{"compound": "AgHgF₄ (silver mercury fluoride)", "space_group": "I4/mcm", "system": "calculated at 300 K", "method": "DFT-r2SCAN", "3rd-order/2nd-order force ratio in percent for thermal displacements with classical statistics": 25, "100 × τ_4ph⁻¹/τ_total⁻¹ for heat-carrying modes": 16, "percent of lattice heat conduction due to interband phonon tunneling": 20}
{"compound": "MgZnSe2", "space_group": "P-4m2", "method": "r2SCAN+rVV10", "rms vibrational amplitude of magnesium in the c direction at 298 K [Å]": 0.118, "root-mean-square displacement of magnesium perpendicular to the c axis at 298 K [Å]": 0.120, "rms vibrational amplitude of zinc in the c direction at 298 K [Å]": 0.123, "root-mean-square displacement of zinc perpendicular to the c axis at 298 K [Å]": 0.120, "rms vibrational amplitude of selenium in the c direction at 298 K [Å]": 0.107, "root-mean-square displacement of selenium perpendicular to the c axis at 298 K [Å]": 0.108}
{"compound": "Sr₂CaBiN (strontium calcium bismuth nitride)", "space_group": "P4/mmm", "system": "calculated at 300 K", "method": "r2SCAN+rVV10", "median mean free path of heat-carrying phonons [nm]": 6.8, "v_median of heat-carrying phonons [km s⁻¹]": 2.0, "median heat-carrier lifetime [ps]": 5.5}
{"compound": "CuZn₂AlTe₄ (copper zinc aluminum telluride)", "space_group": "I4̄2m", "method": "r2SCAN+rVV10", "pressure coefficient dω/dp of the highest optical phonon [cm-1/GPa]": 7.2, "mode Grüneisen parameter γ(ω_max)": 1.29, "γ_min for phonon modes with ω ≥ 50 cm-1": -1.4, "bulk modulus [GPa]": 55}
{"compound": "AgBO₄Si", "space_group": "I4̄", "system": "calculated at 300 K", "method": "DFT-r2SCAN", "lattice thermal conductivity κL [W/m·K]": 7.7, "lattice thermal conductivity without isotope scattering [W/m·K]": 7.8, "phonon thermal conductivity for a grain size of 100 nm [W/m·K]": 5.6, "phonon thermal diffusivity [mm²/s]": 3.4, "CV/V [MJ/(m³ K)]": 2.28, "heat-capacity-weighted mean anharmonic linewidth relative to frequency (%)": 1.8}
{"compound": "Al₂O₉Se₃", "space_group": "P6₃/m", "method": "DFT-r2SCAN", "minimum selenium–oxygen bond distance d_min [Å]": 1.67, "minimum aluminum–oxygen bond distance d_min [Å]": 1.83}
{"compound": "CaGeO₃ garnet", "method": "DFT-r2SCAN", "ω_max [cm-1]": 822, "mean phonon frequency [cm-1]": 381, "θD (from mean phonon frequency) [K]": 731, "max. phononic bandgap width [cm-1]": 69, "ZPE [meV/atom]": 70.9, "specific heat at constant volume at 298 K [J/(g K)]": 0.579}
{"compound": "BiI3", "space_group": "P-31m", "system": "at 300 K", "method": "r2SCAN+rVV10", "median mean free path of heat-carrying phonons [nm]": 10, "v_median of heat-carrying phonons [km s⁻¹]": 0.94, "median heat-carrier lifetime [ps]": 9.6}
{"compound": "wurtzite InP", "space_group": "P63mc", "system": "at 600 K", "method": "r2SCAN+rVV10", "3rd-order/2nd-order force ratio in percent for thermal displacements with classical statistics": 25, "100 × τ_4ph⁻¹/τ_total⁻¹ for heat-carrying modes": 43, "percent of lattice heat conduction due to interband phonon tunneling": 0.00}
{"compound": "Na₂ZnCl₄ (sodium zinc chloride)", "space_group": "Pnma", "method": "DFT-r2SCAN", "Na a-axis RMS displacement at 298 K [Å]": 0.182, "rms vibrational amplitude of Na in the b direction at 298 K [Å]": 0.175, "rms vibrational amplitude of sodium in the c direction at 298 K [Å]": 0.169, "Zn a-axis RMS displacement at 298 K [Å]": 0.163, "rms vibrational amplitude of Zn in the b direction at 298 K [Å]": 0.163, "rms vibrational amplitude of zinc in the c direction at 298 K [Å]": 0.130}
{"compound": "MnCrSb2O8", "space_group": "Cmmm", "system": "at 600 K", "method": "r2SCAN+U", "κ-weighted median phonon group velocity for transport along the least conductive direction [km s⁻¹]": 2.7, "median lifetime of the phonons responsible for heat conduction along the hardest heat-flow direction [ps]": 5.9}
{"compound": "SrRuO₄ (strontium ruthenium oxide)", "space_group": "I4₁/a", "system": "calculated at 300 K", "method": "DFT-r2SCAN", "frequency at 50% cumulative lattice thermal conductivity for 100 nm grains [cm-1]": 65, "frequency at 90% cumulative lattice thermal conductivity for 100 nm grains [cm-1]": 236}